Computed values

1. amorphous indium gallium zinc oxide with an atomic ratio of In:Ga:Zn = 2:1:1, In atom (neighbours O at 2.12, 2.16, 2.20, 2.22, 2.23 and 2.30 Å; nearest metal Zn at 2.89 Å; 4.72 Å from the defect) at an O vacancy (charge +1; the missing O was bonded to 1 In, 2 Ga and 1 Zn; nearest metals Ga at 1.8 Å, Ga at 1.9 Å, In at 2.2 Å, Zn at 2.2 Å and In at 3.7 Å): DFT (r2SCAN) (remark: not checked against measurements; a learned potential made the glass; this method's Ga and In couplings were 30 to 70% too small in two measured radicals; the isotropic part lacks core polarization; this form is never the stable one in HSE06) ¹¹⁵In Fermi contact hyperfine coupling 84.6 MHz, A_min(¹¹⁵In) (hyperfine principal value of smallest magnitude) 82.4 MHz, principal value of A(¹¹⁵In) with the second-largest magnitude 82.6 MHz, largest-magnitude principal value of the ¹¹⁵In hyperfine tensor 88.8 MHz
2. gaseous Al(CF3)2, name: bis(trifluoromethyl)aluminium: ωB97X-D3(BJ) Al(center)–C(ligand) distance 2.048 Å, C–Al–C angle 110 deg
3. gaseous ZrH, name: zirconium monohydride: ωB97M-V//ωB97X-D3(BJ) (remark: the doublet is spin-contaminated, so the true gap may differ much; a ground state's spin is unsure) Eel(doublet) − Eel(quartet) 0.07 eV
4. wurtzite-structure Zn₀.₆₇Mg₀.₃₃O with 8.33% cation-site occupancy by lanthanum and 4.17% charge-compensating metal-site vacancies, fully relaxed, single Zn₂₆Mg₁₆La₄O₄₈ SQS: r²SCAN+rVV10 effective coordination number of O 3.7, mean bond length of oxygen atoms 1.986 Å
5. aqueous conversion of [Co(C3H6NO2)(H2O)4]⁺ (octahedral, quartet, ligand bound by 1 amine N and 1 carboxyl O) to [Co(C3H7NO2)(OH)(H2O)4]⁺ (octahedral, quartet, ligand bound by 1 carboxyl O, protonated at amine N), balanced by liquid water; ligand, in any protonation state: β-alaninate: PBE0-D3(BJ)/SMD//B3LYP-D4 with no outer waters (remark: not checked against measurements) standard Gibbs free energy change at 25 °C 27.8 kJ/mol
6. Ti(NMe2)4 adsorbed on bare Mo(110), coverage 0.89 × 10¹⁴ cm⁻², molecular state: r²SCAN+rVV10 closest bonding distance of adsorbate Ti to surface Mo 2.85 Å, closest bonding distance of adsorbate N to surface Mo 2.23 Å, largest-magnitude change in Ti-N bond length on adsorption (signed) 0.205 Å, largest-magnitude change in C-H bond length on adsorption (signed) 0.026 Å, largest-magnitude change in C-N bond length on adsorption (signed) 0.024 Å
7. ZnO (zinc monoxide) [P6₃mc], Ca on Zn's site at the inversion domain boundary of the type IDB* on (10-10), q = 0: PBEsol on r²SCAN geometries (remark: not checked against measurements) E_seg at the site nearest the fault plane, negative for binding -0.085 eV
8. benzene adsorbed on bare θ-TaN(0001), ending in Ta, coverage 1.12 × 10¹⁴ cm⁻², molecular state: r²SCAN+rVV10 (remark: the surface is metastable, as it has a lower form) net atoms-in-molecules (Bader) charge on the adsorbate -2.62 e, Δφ upon adsorption -1.68 eV
9. amorphous Ta2O5 with 4.7 OH per nm², reaction O-H* + MoO2Cl2 → O-MoO2Cl* + HCl at a full inhibitor layer of acetic acid (bound by AcOH + OH* → C2H3O2* + H2O; 3.9 per nm²), less one molecule per cell,, 1.27 nm² cell, gas at 10 Pa: transition-state theory on optB88-vdW//r²SCAN+rVV10 (remark: not checked against measurements; from a constrained structure, not a true saddle; one patch of a glass that a learned potential made; other bonds change too; the slab has a lower form; with estimated vibrations) log10 of the backward rate constant (s⁻¹) at 400 °C 8.6
10. dissociation of an isolated ZnFI molecule into ZnI and F⁻ upon capture of a free electron: r²SCAN-D4//ωB97X-D3(BJ) (remark: not checked against measurements) 0 K thermochemical limit for the reaction 1.77 eV
11. gas-phase dissociative ionization e⁻ + CF3OCH3 → CF3O⁺ (much stretched) + CH3 + 2 e⁻, parent molecule: methyl trifluoromethyl ether: CCSD(T)//ωB97X-D3(BJ) (remark: DFT may falsely share the charge between the ion's pieces) 0 K thermochemical limit for the reaction 16.94 eV
12. CHNH* → CNH* + H* on Ru/Si-terminated RuSi(110) with the CsCl structure: r²SCAN+rVV10//rev-vdW-DF2 (remark: the same calculation in rev-vdW-DF2 missed its lab check) activation energy from the adsorbed reactant 0.74 eV